DFT results

When the cleavage of the Ge-H bond of Ge(SiH₃)₃-H (a cluster model of SiGe) by F⁻ with NH₄⁺ in aqueous solution (3 further explicit waters, etchant at 1 mol/L, its parts already together, direct path with no adduct) is calculated with ωB97M-V/C-PCM//B3LYP-D4 (remark: this method missed its lab check; ωB97M-V's barriers for Ge and SiGe are far above those from measured etch rates), the ΔG‡(25 °C, largest rise from reactants or any earlier minimum) is 157.6 kJ/mol and the per-bond log10 TST rate (rate in s⁻¹) for 1 M preassociated etchant at T = 25 °C is -14.8. When the aqueous cleavage of the Si-P bond of SiH2(OH)-PH2 (a cluster model of phosphorus-doped silicon) by HF with H3O⁺ (3 further explicit waters, etchant at 1 mol/L, its parts already together, associative path) is calculated with ωB97M-V/SMD//B3LYP-D4 (remark: this method missed its lab check), the ΔG‡(25 °C, largest rise from reactants or any earlier minimum) is 52.4 kJ/mol and the per-bond log10 TST rate (rate in s⁻¹) for 1 M preassociated etchant at T = 25 °C is 3.6. When H₃PO₄-mediated hydrolytic Ge–Ge scission of Ge(OH)₃-GeH₃, a cluster model for germanium, in water (3 further explicit waters, etchant at 1 mol/L, an alternative to the lowest path found, associative path) is calculated with ωB97M-V/SMD//B3LYP-D4 (remark: this method missed its lab check; ωB97M-V's barriers for Ge and SiGe are far above those from measured etch rates), the ΔG‡(25 °C, largest rise from reactants or any earlier minimum) is 170.4 kJ/mol. We ran ωB97M-V/C-PCM//B3LYP-D4 on the aqueous cleavage of the Si-H bond of Si(CH3)3-H (a cluster model of hydrogen-rich SiC or SiCO) by water (3 further explicit waters, in pure water, direct path with no adduct) (remark: this method missed its lab check) and found that its ΔG‡(25 °C, largest rise from reactants or any earlier minimum) is 181.9 kJ/mol and its log₁₀(k_TST/s⁻¹) per bond (pure H₂O, 25 °C) is -19.1. We ran PBE0-D3(BJ)/SMD//B3LYP-D4 on wet-chemical oxidation of the Ge-Ge bond in the germanium model cluster GeH₂(OH)-GeH₃ by aqueous H₂O₂ containing HCl (3 further explicit waters, etchant at 1 mol/L, its parts already together, multistep oxidation) (remark: this method missed its lab check; ωB97M-V's barriers for Ge and SiGe are far above those from measured etch rates) and found that its Gibbs free energy barrier at 25 °C (largest rise from the reactants or any preceding minimum, including off-path minima) is 100.7 kJ/mol and its per-bond log10 TST rate (rate in s⁻¹) for 1 M preassociated etchant at T = 25 °C is -4.9. When Zn–S bond cleavage in Zn(OH)(H₂O)₂-SH (a cluster model of ZnS) by HCl in aqueous solution (3 further explicit waters, etchant at 1 mol/L, its parts already together, a path on which the metal first binds the new group) is calculated with ωB97M-V/C-PCM//B3LYP-D4 (remark: this method missed its lab check; the metal has fewer neighbors than in many solids, so may react far more easily than its film; the metal may hold too few waters; ωB97M-V's barriers on metals are below measured ones), the ΔG‡(25 °C, largest rise from reactants or any earlier minimum) is 59.0 kJ/mol and the per-bond log10 TST rate (rate in s⁻¹) for 1 M preassociated etchant at T = 25 °C is 2.5. We ran r²SCAN-D4/SMD//B3LYP-D4 on aqueous In-N scission with HF₂⁻ as the etching species (In(OH)₂(H₂O)-NHIn(OH)₂(H₂O) cluster for InN) (3 further explicit waters, etchant at 1 mol/L, a path on which the metal first binds the new group) (remark: this method missed its lab check; the metal has fewer neighbors than in many solids, so may react far more easily than its film; the metal may hold too few waters; ωB97M-V's barriers on metals are below measured ones; forms with a further bridge, which can be much lower, were left out) and found that its ΔG‡(25 °C, largest rise from reactants or any earlier minimum) is 56.7 kJ/mol and its base-10 logarithm of the per-bond Eyring rate in s⁻¹ at 25 °C and an etchant concentration of 1 mol L⁻¹ is 2.9. We ran PBE0-D3(BJ)/SMD//B3LYP-D4 on the aqueous cleavage of the Zr-O bond of Zr(OH)3-OSi(OH)3 (a cluster model of a silicate of Zr) by H3PO4 (3 further explicit waters, etchant at 1 mol/L, a path on which the metal first binds the new group) (remark: this method missed its lab check; the metal has fewer neighbors than in many solids, so may react far more easily than its film; the metal may hold too few waters; ωB97M-V's barriers on metals are below measured ones; forms with a further bridge, which can be much lower, were left out) and found that its ΔG‡(25 °C, largest rise from reactants or any earlier minimum) is 55.0 kJ/mol and its base-10 logarithm of the per-bond Eyring rate in s⁻¹ at 25 °C and an etchant concentration of 1 mol L⁻¹ is 3.2. We ran PBE0-D3(BJ)/SMD//B3LYP-D4 on the aqueous cleavage of the As-O bond of As(OH)2-OAs(OH)2 (a cluster model of the native oxide of a III-V compound of As) by OH⁻ (3 further explicit waters, etchant at 1 mol/L, associative path) (remark: this method missed its lab check) and found that its ΔG‡(25 °C, largest rise from reactants or any earlier minimum) is 50.9 kJ/mol and its base-10 logarithm of the per-bond Eyring rate in s⁻¹ at 25 °C and an etchant concentration of 1 mol L⁻¹ is 3.9. When the aqueous cleavage of the In-N bond of InCl2(H2O)-NHIn(OH)2(H2O) (a cluster model of InN) by acid hydrolysis with H3O⁺ (3 further explicit waters, etchant at 1 mol/L, hydrolysis) is calculated with r²SCAN-D4/SMD//B3LYP-D4 (remark: this method missed its lab check; the metal has fewer neighbors than in many solids, so may react far more easily than its film; the metal may hold too few waters; ωB97M-V's barriers on metals are below measured ones; forms with a further bridge, which can be much lower, were left out), the ΔG‡(25 °C, largest rise from reactants or any earlier minimum) is 65.1 kJ/mol and the base-10 logarithm of the per-bond Eyring rate in s⁻¹ at 25 °C and an etchant concentration of 1 mol L⁻¹ is 1.4. We ran LC-ωPBE-D3(BJ)/SMD//B3LYP-D4 on the Hf–N bond-breaking reaction of HfF₃-NHHf(OH)₃ (a cluster representing an oxidized hafnium nitride surface) with F⁻ in water (3 further explicit waters, etchant at 1 mol/L, a path on which the metal first binds the new group) (remark: this method missed its lab check; the metal has fewer neighbors than in many solids, so may react far more easily than its film; the metal may hold too few waters; ωB97M-V's barriers on metals are below measured ones; forms with a further bridge, which can be much lower, were left out) and found that its ΔG‡(25 °C, largest rise from reactants or any earlier minimum) is 102.2 kJ/mol and its base-10 logarithm of the per-bond Eyring rate in s⁻¹ at 25 °C and an etchant concentration of 1 mol L⁻¹ is -5.1. When the aqueous cleavage of the Si-O bond of Si-OH at a bridgehead of the cage Si(OSiH2O)3SiH (a cluster model of SiO2) by water (helped by H3PO4) (3 further explicit waters, etchant at 1 mol/L, an alternative to the lowest path found, associative path) is calculated with PBE0-D3(BJ)/SMD//B3LYP-D4 (remark: this method missed its lab check), the ΔG‡(25 °C, largest rise from reactants or any earlier minimum) is 76.7 kJ/mol.